orthorhombic Al3Ni2Co (space group Cmmm), (010) surface, 18.4 Å thick layer; DFT-PBE; WF: 4.83 eV
trigonal Ti2ZrN3 (space group P-3m1), (10-10) surface, 8.0 Å thick layer; rev-vdW-DF2; WF: 4.23 eV